Computed values

gas-phase ion-pair formation e⁻ + C2F5CH=CH2 → CF3CF2CHCH⁺ (rearranged) + H⁻ + e⁻, parent molecule: 3,3,4,4,4-pentafluoro-1-butene by CCSD(T)//ωB97X-D3(BJ) (remark: not checked against measurements) → 0 K thermochemical limit for the reaction 12.59 eV
the gas-phase dissociative electron attachment e⁻ + Mg(OH)(acac) → Mg(OH)⁻ + acac, acac: acetylacetonato by B2GP-PLYP-D3(BJ)//ωB97X-D3(BJ) (remark: not checked against measurements) → 0 K thermochemical limit for the reaction 4.21 eV
gas-phase dissociative ionization e⁻ + TeH(NHtBu) → Te(NHtBu)⁺ + H + 2 e⁻ by ωB97M-V//ωB97X-D3(BJ) (remark: not checked against measurements; a ground state's spin is unsure; spin-contaminated) → 0 K thermochemical limit for the reaction 10.05 eV
gas-phase dissociative electron attachment e⁻ + Co(CO)2(NO)(SMe2) → Co(CO)(NO)(SMe2)⁻ + CO by PBE0-D3(BJ)//ωB97X-D3(BJ) (remark: not checked against measurements) → 0 K thermochemical limit for the reaction 0.72 eV
gas-phase dissociative ionization e⁻ + MoCpMe(CO) → MoCpMe⁺ + CO + 2 e⁻ by CCSD(T)//ωB97X-D3(BJ) (remark: not checked against measurements; some of this molecule's thresholds have a large triples correction; a ground state's spin is unsure) → 0 K thermochemical limit for the reaction 7.77 eV
electron-impact cracking of Cr(C₆H₆)(CO)₂ gas to Cr(CO)₂⁺ + C₆H₆ + 2e⁻ by r²SCAN-D4//ωB97X-D3(BJ) (remark: not checked against measurements; a ground state's spin is unsure) → 0 K thermochemical limit for the reaction 8.47 eV
gas-phase dissociative ionization e⁻ + S(OEt)2 → S(OEt)⁺ + OEt + 2 e⁻ by B2GP-PLYP-D3(BJ)//ωB97X-D3(BJ) (remark: not checked against measurements; a structure keeps a stray imaginary mode) → 0 K thermochemical limit for the reaction 11.20 eV
the gas-phase dissociative electron attachment e⁻ + FeBr(CO)3 → Fe(CO)3 + Br⁻ by CCSD(T)//ωB97X-D3(BJ) (remark: not checked against measurements; some of this molecule's thresholds have a large triples correction; a ground state's spin is unsure; spin-contaminated) → 0 K thermochemical limit for the reaction -0.15 eV
gas-phase ion-pair formation e⁻ + Ga(NH2)(NHtBu)2 → Ga(NH2)(NHtBu)⁻ + NHtBu⁺ (rearranged) + e⁻ by r²SCAN-D4//ωB97X-D3(BJ) (remark: not checked against measurements) → 0 K thermochemical limit for the reaction 6.84 eV
gas-phase dissociative electron attachment e⁻ + Se(OH)(OtBu) → Se(OH) + OtBu⁻ by CCSD(T)//ωB97X-D3(BJ) (remark: not checked against measurements) → 0 K thermochemical limit for the reaction 0.72 eV
gas-phase ion-pair formation e⁻ + GaMe3(thf) → GaMe3⁻ + THF⁺ + e⁻, thf: tetrahydrofuran by PBE0-D3(BJ)//ωB97X-D3(BJ) (remark: not checked against measurements) → 0 K thermochemical limit for the reaction 9.75 eV
the gas-phase dissociative ionization e⁻ + Ga(SiCl3)Cl2 → GaCl2 + SiCl3⁺ + 2 e⁻ by CCSD(T)//ωB97X-D3(BJ) (remark: not checked against measurements) → 0 K thermochemical limit for the reaction 10.75 eV
gas-phase dissociative ionization e⁻ + Cu(nacnac)(C2H4) → Cu(nacnac) + C2H4⁺ + 2 e⁻, nacnac: N,N'-dimethyl-2,4-pentanediiminato by ωB97M-V//ωB97X-D3(BJ) (remark: not checked against measurements) → 0 K thermochemical limit for the reaction 11.52 eV
gas-phase dissociative ionization e⁻ + Se(NH2)(NEt2) → Se(NH2) + NEt2⁺ (rearranged) + 2 e⁻ by r²SCAN-D4//ωB97X-D3(BJ) (remark: not checked against measurements) → 0 K thermochemical limit for the reaction 6.95 eV
the gas-phase dissociative electron attachment e⁻ + La(NMe2)2(OH) → La(NMe2)(OH)⁻ + NMe2 by ωB97M-V//ωB97X-D3(BJ) (remark: not checked against measurements) → 0 K thermochemical limit for the reaction 2.79 eV
gas-phase dissociative electron attachment e⁻ + NbCl5(OMe2) → NbCl4(OMe2) + Cl⁻ by ωB97M-V//ωB97X-D3(BJ) (remark: not checked against measurements) → 0 K thermochemical limit for the reaction -0.89 eV
gas-phase dissociative ionization e⁻ + MgCp(NHMe) → MgCp⁺ + NHMe + 2 e⁻ by CCSD(T)//ωB97X-D3(BJ) (remark: not checked against measurements) → 0 K thermochemical limit for the reaction 9.79 eV
gas-phase dissociative ionization e⁻ + GaH2(SMe) → GaH2 + SMe⁺ (rearranged) + 2 e⁻ by CCSD(T)//ωB97X-D3(BJ) (remark: not checked against measurements) → 0 K thermochemical limit for the reaction 11.46 eV
gas-phase dissociative ionization e⁻ + CoCp(CO)(CNMe) → CoCp(CO) + CNMe⁺ + 2 e⁻, CNMe: methyl isocyanide by B2GP-PLYP-D3(BJ)//ωB97X-D3(BJ) (remark: not checked against measurements; the double hybrid and the other functionals disagree) → 0 K thermochemical limit for the reaction 13.76 eV
gas-phase electron-impact dissociative ionization ZrF₄(NH₃) + e⁻ → NH₃⁺ + ZrF₄ + 2e⁻ by CCSD(T)//ωB97X-D3(BJ) (remark: not checked against measurements) → 0 K thermochemical limit for the reaction 11.11 eV
electron-impact ion-pair formation from gas-phase BH₂(NiPr₂) yielding BH₂⁻ and rearranged NiPr₂⁺ by B2GP-PLYP-D3(BJ)//ωB97X-D3(BJ) (remark: not checked against measurements; a ground state's spin is unsure) → 0 K thermochemical limit for the reaction 9.96 eV
gas-phase dissociative ionization e⁻ + Hf(allyl)(NMe2)3 → Hf(allyl)(NMe2)2⁺ + NMe2 + 2 e⁻ by B2GP-PLYP-D3(BJ)//ωB97X-D3(BJ) (remark: not checked against measurements) → 0 K thermochemical limit for the reaction 8.97 eV
gas-phase dissociative ionization e⁻ + ZrCp(OH)2 → Zr(OH)2⁺ + Cp + 2 e⁻ by CCSD(T)//ωB97X-D3(BJ) (remark: not checked against measurements) → 0 K thermochemical limit for the reaction 10.88 eV
gas-phase dissociative ionization e⁻ + MgPhCl → MgCl + Ph⁺ + 2 e⁻ by PBE0-D3(BJ)//ωB97X-D3(BJ) (remark: not checked against measurements) → 0 K thermochemical limit for the reaction 11.15 eV